DFT results

formula & symmetry & case & theory & remark & effective mass of electrons [m_0] & experimental value \\
\hline
C$_{11}$H$_{12}$FIN$_4$O$_3$ & P1, No. 1 & under 1 GPa pressure & HSE12s+SOC & - & 1.55 & - \\
ZnIn2GeO6 & R3 & - & MVS & - & 0.23 & - \\
C20H19NO4 & P-1 & -3.6% biaxial strain in the (010) plane, other dimensions held & HSE06+D3(BJ) & doubtful & 6.87 & - \\
wolframite-type magnesium tungsten oxide & P2/c, No. 13 & -1.5% uniaxial strain parallel to [010] & r2SCAN meta-GGA & - & 2.64 & - \\
NaCu$_2$InTiSe$_4$ & P$\bar{4}$2m, No. 111 & - & HSE06 hybrid DFT & - & 0.72 & - \\
GaSc$_4$N$_5$ & R$\bar{3}$m, No. 166 & - & r2SCAN meta-GGA & - & 0.34 & - \\
AgInOS & P2$_1$/c, No. 14 & - & GAM & doubtful: the gap is so narrow that the bands may be inverted & 0.33 & - \\
As$_3$SeS$_2$Cl$_3$ & P1, No. 1 & P1 ordered phase, 53% dissimilar pairs & rVV10 & - & 0.42 & - \\
P$_4$SO$_6$ & P2$_1$/c, No. 14 & under 1 GPa pressure & PBEsol+D3(BJ) & - & 1.34 & - \\
monoclinic CaGe$_2$O$_5$ & - & under 16 GPa pressure & DFT (PBEsol) & - & 0.37 & - \\
Si$_2$H$_{12}$B$_2$N$_2$ & P2$_1$/c, No. 14 & - & DFT-LDA & - & 0.87 & - \\
CdI2-type nickel dioxide & - & [1$\bar{1}$00] axis strained by +1.6%, remaining dimensions unchanged & rVV10 & doubtful: it relaxed to a cell whose proportions differ from the given one's by over 8% & 0.75 & - \\
In$_2$MgSeSTe$_2$ & No. 7 & - & DFT (PBEsol) & - & 0.14 & - \\
chalcopyrite silver aluminium selenide & - & - & DFT-LDA & - & 0.12 & - \\
ZnTlGaSe$_2$Te$_2$ & C2, No. 5 & at the lattice parameters of ZnInGaSe$_2$Te$_2$ & TASK & - & 0.22 & - \\
strontium lanthanum gallate & I4mm, No. 107 & - & r2SCAN meta-GGA & - & 0.69 & - \\
CClN & Pmmn, No. 59 & under 4.5 GPa pressure & PBEsol+D3(BJ) & - & 0.69 & - \\
CaBi$_2$TiO$_6$ & R3, No. 146 & under 8 GPa pressure & DFT (PBEsol) & doubtful & 1.28 & - \\
CaK$_2$Se$_2$ & P$\bar{3}$m1, No. 164 & ε$_{biax}$ = +1.6% in the (10$\bar{1}$0) plane & GLLB-SC & - & 0.33 & - \\
indium vanadate & I4$_1$/a, No. 88 & - & GLLB-SC & - & 1.25 & - \\
SnSi$_5$Ge$_6$ & C222, No. 21 & - & DFT (PBEsol) & - & 0.27 & - \\
HfO2 & Pbcn & -0.75% uniaxial strain along [001] & MS-PBEl & - & 1.00 & - \\
MgBePb2P4 & I-4 & - & GLLB-SC & doubtful & 0.22 & - \\
In$_2$Ga$_2$SSe$_3$ & Pm, No. 6 & -3.6% (001) biaxial strain, out-of-plane dimension fixed & r2SCAN+D3(BJ) & doubtful & 0.26 & - \\
Cs$_2$K$_2$ZrSe$_4$ & C222, No. 21 & - & GAM & - & 0.54 & - \\
LiNbO3-type magnesium metatitanate & - & - & HSE06 hybrid DFT & - & 1.70 & - \\
neon & Im$\bar{3}$m, No. 229 & - & TASK & - & 0.78 & Ne (solid, Fm-3m): electron mass 0.5 m_e (from Wannier series of CH3I impurity, impurity exciton spectra) \\
CdZn$_5$S$_6$ & R3, No. 146 & +1.5% uniaxial strain parallel to [11$\bar{2}$0] & SOGGA & - & 0.16 & - \\
Cd$_3$Zn$_3$Se$_5$Te & P3m1, No. 156 & ε$_{biax}$ = -0.8% in the (0001) plane & GLLB-SC & - & 0.10 & - \\
In$_2$Al$_3$N$_5$ & C2/m, No. 12 & ε$_{biax}$ = -1% in the (001) plane & r2SCAN meta-GGA & doubtful & 0.36 & - \\
Na$_2$TlNbO$_4$ & I$\bar{4}$2m, No. 121 & - & optB86b-vdW & - & 0.67 & - \\
BaCaY$_4$O$_8$ & F$\bar{4}$3m, No. 216 & - & r2SCAN meta-GGA & - & 0.47 & - \\